Compound	System	Theory	Remark	Result
a 6-atom Re cluster on Ta(110)	lowest form found, unreacted with the surface	RPBE	the same calculation in r2SCAN+rVV10 missed its lab check	Eb/n relative to isolated adatoms (positive = attractive) 0.19 eV; dissociation energy for loss of one atom as an isolated adatom 0.52 eV; excess energy per atom relative to the bulk metal 0.55 eV; Eb = (E_slab + n E_atom − E_cluster/slab)/n 6.50 eV; dissociation energy into adsorbed 4-atom and 2-atom clusters 1.04 eV; dissociation energy into adsorbed 3-atom and 3-atom clusters 1.00 eV
MgO(100)-supported Mn_4 cluster (bare support)	most stable cluster geometry obtained, surface reaction not included	r2SCAN+rVV10	this method missed its lab check	Eb/n relative to isolated adatoms (positive = attractive) 0.72 eV; dissociation energy for loss of one atom as an isolated adatom 1.33 eV; Eb = (E_slab + n E_atom − E_cluster/slab)/n 1.70 eV; dissociation energy into adsorbed 2-atom and 2-atom clusters 1.52 eV
RuO2(110)-supported Pd_5 cluster (bare support)	most stable cluster geometry obtained, surface reaction not included	DFT (PBEsol)	the same calculation in r2SCAN+rVV10 missed its lab check; the slab's magnetism may be an artefact	Eb/n relative to isolated adatoms (positive = attractive) 0.95 eV; dissociation energy for loss of one atom as an isolated adatom 1.45 eV; excess energy per atom relative to the bulk metal 0.99 eV; Eb = (E_slab + n E_atom − E_cluster/slab)/n 3.45 eV; dissociation energy into adsorbed 3-atom and 2-atom clusters 2.28 eV
Pt_4/ML-MoTe2 (ML = monolayer)	most stable cluster geometry obtained, surface reaction not included	DFT (PBEsol)	the same calculation in r2SCAN+rVV10 missed its lab check	Eb/n relative to isolated adatoms (positive = attractive) 0.54 eV; dissociation energy for loss of one atom as an isolated adatom 1.26 eV; excess energy per atom relative to the bulk metal 1.87 eV; dissociation energy into adsorbed 2-atom and 2-atom clusters 2.19 eV